Simulation summary

## oxygen vacancy occupied by one hydrogen atom in low-density amorphous InGaZnO₄ (ρ = 4.75 g/cm³)
r2SCAN results
remark: a learned potential made the glass; not checked against measurements
σ_sites of the minimum single-hop barrier for H moving from a metal to a hydroxyl, q = +1: 0.39 eV
site-to-site standard deviation of the lowest H hopping barrier, metal-to-metal hops, q = +1: 0.59 eV

## Si(111), with one H on each top Si atom, etch step (*Si)3Si(OH) + HF(g) → (*Si)2SiF(OH) + *SiH (HF breaking the Si-Si back bond), 1.15 nm² cell
transition-state theory on rev-vdW-DF2//r²SCAN+rVV10 results
remark: r2SCAN+rVV10 missed its lab check on barriers
base-10 logarithm of the reaction rate in s⁻¹ per unoccupied site, starting from the gaseous reactant at 1 Torr and 25 °C: -18.8
base-10 logarithm of the reaction rate in s⁻¹ per unoccupied site, starting from the gaseous reactant at 1 Torr and 250 °C: -9.6
base-10 logarithm of the reaction rate in s⁻¹ per unoccupied site, starting from the gaseous reactant at 1 Torr and 600 °C: -4.6
log10 of the forward rate constant (s⁻¹) at 25 °C, starting from the adsorbed reactant: -16.2
log10 of the forward rate constant (s⁻¹) at 250 °C, starting from the adsorbed reactant: -4.3
log10 of the forward rate constant (s⁻¹) at 600 °C, starting from the adsorbed reactant: 2.1

## amorphous indium gallium zinc oxide with an atomic ratio of In:Ga:Zn = 1:2:1, O atom (bonded to 1 In, 1 Ga and 2 Zn; 3.26 Å from the defect) at interstitial H (charge -1; as a hydroxyl; nearest metals Ga at 2.5 Å, Ga at 2.6 Å, Ga at 2.9 Å, Ga at 3.0 Å and Zn at 3.2 Å)
LAK on r²SCAN geometries results
remark: such values missed their lab check; a learned potential made the glass; metals trap two of the electrons, and in HSE06 such forms are almost never as stable as charge +1
NQCC C_Q for ¹⁷O: -1.42 MHz

## the reaction AlHBr2* → AlHBr* + Br* on Mo(110)
harmonic transition-state theory on optB88-vdW//rev-vdW-DF2 results
remark: the same calculation in rev-vdW-DF2 missed its lab check on barriers; the saddle is mainly another motion than the bond's breaking
log10 k_f(200 °C) in s⁻¹: 11.9
log10 k_f(300 °C) in s⁻¹: 11.9
log10 k_f(400 °C) in s⁻¹: 12.0
log10 of the reactive sticking coefficient at 300 °C: 0.0